First-principles data

[RPBE] HfZrO4 [P21/m], (001) surface, 7.1 Å film (remark: doubtful: it includes the strain energy of another functional's geometry): surface energy per unit area = 0.72 J/m^2
[PET-OMAD-S (machine-learned potential)] Ga3Al2Sb5 [Imm2], (100) surface, 8.7 Å film: surface energy per unit area = 0.55 J/m^2
[PET-OMAD-S (machine-learned potential)] CdZnSSe [P3m1], (11-20) surface, 8.2 Å film: surface energy per unit area = 0.24 J/m^2
[PBE] 6H-ZnS [P63mc], (10-10) surface, 11.1 Å film: surface energy per unit area = 0.73 J/m^2
[LDA] Ni2GeSi [Pmn21], (100) surface, 3.4 Å film: surface energy per unit area = 2.12 J/m^2
[MACE-MPA-0 (machine-learned potential)] SnGeO4 [Pmn21], (100) surface, 6.2 Å film: surface energy per unit area = 1.14 J/m^2
[SevenNet-0+D3(BJ) (machine-learned potential)] hexagonal zinc telluride [P63mc], (10-10) facet, 11.1 Å thick layer: surface energy per unit area = 0.41 J/m^2; vs experiment: ZnTe (F-43m): surface energy 0.56 J/m² ((110) face, fracture energy, fracture experiments)
[LDA] hafnon (hafnium orthosilicate), (110) facet, 11.6 Å thick layer (remark: doubtful: it includes the strain energy of another functional's geometry): surface energy per unit area = 1.78 J/m^2